Q: What does HSE06 give for Mg on Hf's site next to a vacancy of O in monoclinic HfO2 (P21/c) (charge -1, spin 1/2, on the O site with 3 Hf at a mean 2.08 Å, about C1 symmetry, nucleus: Hf with 7 O at 2.05 to 2.25 Å, 3.38 Å from the atom with the most spin) (remark: hardly checked against measurements for such a metal; the orbital term is left out, and may be large; the isotropic part lacks core polarization)?
A: The isotropic ¹⁷⁷Hf hyperfine coupling a is 20.2 MHz and the axial ¹⁷⁷Hf hyperfine coupling b (A∥ = a + 2b) is 0.48 MHz.

Task: estimate the r2SCAN on HSE06 geometries result for a complex of a N atom occupying an O lattice site and a missing O atom in hafnon (HfO4Si) (charge 0, spin 1/2, about Cs symmetry, nucleus: Hf with 6 O at 2.05 to 2.26 Å and 1 N at 2.11 Å, 3.05 Å from the atom with the most spin) (remark: this charge is never the stable one; the isotropic part lacks core polarization).
Answer: isotropic ¹⁷⁷Hf hyperfine coupling a -16.8 MHz and axial ¹⁷⁷Hf hyperfine coupling b (A∥ = a + 2b) 1.35 MHz

Q: What does PBEsol on HSE06 geometries give for a missing O atom in HfO4Zr (#7) (polar orthorhombic phase, Hf and Zr in alternate (001) planes, charge -1, spin 1/2, on the O site with 2 Hf and 2 Zr at a mean 2.19 Å, about C1 symmetry, nucleus: Hf with 7 O at 2.04 to 2.23 Å, 3.93 Å from the atom with the most spin) (remark: hardly checked against measurements for such a metal; the isotropic part lacks core polarization)?
A: The isotropic ¹⁷⁷Hf hyperfine coupling a is 7.49 MHz and the axial ¹⁷⁷Hf hyperfine coupling b (A∥ = a + 2b) is 0.35 MHz.